DFT results

formula & case & functional & remark & result \\
\hline
amorphous SiO2 with 4.1 OH per 100 Å² of surface & reaction [C4H9O3P]H* + HfCp(NMe2)3 → [C4H9O3P]Hf(C5H5)(NMe2)2* + HNMe2 (HfCp(NMe2)3 = (cyclopentadienyl)tris(dimethylamido)hafnium) at a full inhibitor layer of butylphosphonic acid (bound by BuPO3H2 + OH* → PC4H10O3* + H2O; 3.4 per nm²), simulation cell cross-section 1.45 nm² & r²SCAN+rVV10 & not checked against measurements; one patch of a glass that a learned potential made; the slab has a lower form; the top may be a constrained point on the way into the layer & energy of the transition state with respect to the separated reactants -0.44 eV \\
clean Ru(0001) surface & reaction RuO4 → RuO4* (between the inhibitors) at a full inhibitor layer of butanethiol (bound by BuSH → C4H9S* + ½ H2; 5.7 per nm²), simulation cell cross-section 1.57 nm² & optB88-vdW//r²SCAN+rVV10 & not checked against measurements; the inhibitors move aside, over an unknown barrier; the top may be a constrained point on the way into the layer & energy of the transition state with respect to the separated reactants 0.15 eV \\
a-Si3N4 slab terminated by NH2 (4.3 nm⁻²) and NH (4.3 nm⁻²) & reaction N-H* + MoO2Cl2 → N-MoO2Cl* + HCl at a full inhibitor layer of phenol (bound by phenol → C6H5O* + H*; 1.7 per nm²), less one molecule per cell,, simulation cell cross-section 1.16 nm² & r²SCAN+rVV10 & not checked against measurements; its edge-sharing tetrahedra may be unusually reactive; one patch of a glass that a learned potential made; the slab has a lower form & energy of the transition state with respect to the separated reactants -0.53 eV; energy barrier with respect to the adsorbed state 0.92 eV; energy of the separated products relative to the separated reactants -0.30 eV \\
clean W(110) surface & reaction Hf(OiPr)4 → Hf(OiPr)3* + OiPr* (Hf(OiPr)4 = tetraisopropoxohafnium) at a full inhibitor layer of aniline (bound by aniline → C6H6N* + ½ H2; 2.0 per nm²), less one molecule per cell,, simulation cell cross-section 1.48 nm² & r²SCAN+rVV10 & not checked against measurements; an unconfirmed saddle & energy of the transition state with respect to the separated reactants -2.57 eV; energy barrier with respect to the adsorbed state 0.84 eV; ETS(inhibited) − ETS(uninhibited), each at its best site 0.91 eV \\